## non-crystalline In–Ga–Zn oxide with [In]:[Ga]:[Zn] = 5:1:6, In atom (with a share of the trapped electrons; neighbours O at 2.11, 2.16, 2.22, 2.34 and 2.42 Å; nearest metal In at 2.90 Å; 2.87 Å from the defect) at interstitial H (charge -1; as a hydroxyl; nearest metals Zn at 2.3 Å, Zn at 2.4 Å, Zn at 2.5 Å, In at 2.9 Å and Zn at 2.9 Å)
HSE06 on r2SCAN geometries results
remark: such values missed their lab check, which had only other elements; a learned potential made the glass; it may ionize in a larger cell; metals trap two of the electrons, and in HSE06 such forms are almost never as stable as charge +1; includes a lasting rearrangement of the glass
nuclear quadrupole interaction constant C_Q(¹¹⁵In): 196 MHz
asymmetry η_Q of the quadrupole coupling tensor: 0.69